Calculated properties

α-Al2O3 (space group R-3c), Gd on Al's site, neutral; HSE06; shortest Gd–O distance around Gd (×3) 2.06 Å; radial force constant k_r between Gd and each of its 3 nearest O neighbours 16.6 eV/Å²; 4th to 6th shortest Gd–O interatomic distance 2.33 Å; radial spring constant between gadolinium and the 4th to 6th closest oxygen atoms 3.2 eV/Å²